DFT results

compound  symmetry  theory  result
Cu1 Dy1 O3  Pnma, #62  an independent-particle absorption spectrum (r2SCAN+U+rVV10)  photovoltaic efficiency limit for an absorber thickness of 30 nm 23.5 %
lithium vanadium disulfide  R-3m, #166  an independent-particle absorption spectrum (r2SCAN+rVV10, shifted to HSE06's gap)  photovoltaic efficiency limit for an absorber thickness of 30 nm 22.4 %; computed offset of the absorption edge above Eg 0.07 eV; birefringence at a wavelength of 589 nm 1.120; real part of the complex refractive index at 589 nm 2.69
Ca1 Cu1 O2  P4/mmm, #123  an independent-particle absorption spectrum (r2SCAN+U+rVV10)  photovoltaic efficiency limit for an absorber thickness of 30 nm 7.5 %